We ran DFT (LDA) on calomel (HgCl) (biaxial ε∥ = -1%, (100) plane) and found that its electron effective mass m* is 0.47 m0.

When Co2 Ni1 Pt1 in C2/m (biaxial ε∥ = +3.6%, (001) plane) is calculated with SCAN, the net magnetization is 1.3 Bohr magnetons per atom.